Computed values

Formula & Space group & Theory & Result \\
\hline
orthorhombic La2CuSn3 & Fmmm & r2SCAN & resistivity × MFP, worst axis 39.6 ×10⁻¹⁶ Ω m² \\
monoclinic Y3PtSn3 & C2/m & r2SCAN & resistivity × MFP, worst axis 44.3 ×10⁻¹⁶ Ω m² \\
tetragonal Pt2CuB2 & I4/mmm & r2SCAN & resistivity × MFP, worst axis 38.5 ×10⁻¹⁶ Ω m² \\
monoclinic Pd2PtBi4 & C2/m & r2SCAN+rVV10 & resistivity × MFP, worst axis 20.3 ×10⁻¹⁶ Ω m² \\
Y5Cu2Zn & I4/mcm & r2SCAN & resistivity × MFP, worst axis 21.9 ×10⁻¹⁶ Ω m²; transport spin polarization 2 % \\
hexagonal EuPdP & P6_3/mmc & r2SCAN & resistivity × MFP, worst axis 37.2 ×10⁻¹⁶ Ω m²; transport spin polarization -38 % \\
ScZr3Ru4 & R-3m & r2SCAN & resistivity × MFP, worst axis 15.8 ×10⁻¹⁶ Ω m² \\
orthorhombic Mg3Ir2Ga9 & Immm & r2SCAN & resistivity × MFP, worst axis 37.3 ×10⁻¹⁶ Ω m² \\